Simulation summary

We ran LDA on CoNiCaC₂ in I4̄m2 and found that its ΔE_f is -0.03 eV/atom.
When W₂Ta₃CN₄ in P3m1 is calculated with BEEF-vdW, the ΔE_f is -0.63 eV/atom.
We ran r²SCAN on Ag₂Pt₃Ti in Cmmm and found that its ΔE_f is -0.45 eV/atom.
We ran r²SCAN on BiAgTe₂ in R3̄m (starting from the P3̄m1 structure) and found that its ΔE_f is -0.19 eV/atom.